| Crystal | Space group | Case | Theory | Remark | ¹³⁹La isotropic hyperfine coupling constant [MHz] | Anisotropic HF constant b of ¹³⁹La (defined by A∥ = a + 2b) [MHz] |
|---|---|---|---|---|---|---|
| hexagonal La2O3 | P-3m1 | N on O's site next to interstitial H, charge -1, spin 1/2, on the O site with 6 La at a mean 2.73 Å, about C3v symmetry, nucleus: La with 7 O at 2.33 to 2.75 Å, 5.87 Å from the atom with the most spin, mean of 3 alike | PBEsol on HSE06 geometries | hardly checked against measurements for such a metal; this charge is never the stable one; the orbital term is left out, and may be large; the isotropic part lacks core polarization | 12.1 | -0.24 |